Simulation summary

- reaction Ru(cymene)(chd)* → Ru(cymene)* + chd* on Ru(0001) precovered with 3.8 NH per nm², 1.59 nm² cell, chd: 1,3-cyclohexadiene, cymene: p-cymene: harmonic transition-state theory on rev-vdW-DF2 (remark: this method missed its lab check on clean surfaces' barriers; the path may rise further; any barrier to entering the layer is left out; only an estimate, as no saddle converged; may be too fast, as any rise to the separated fragments isn't counted) log10 γ (reaction probability per gas-phase collision with the surface, no blocking by the layer, 300 °C) -5.8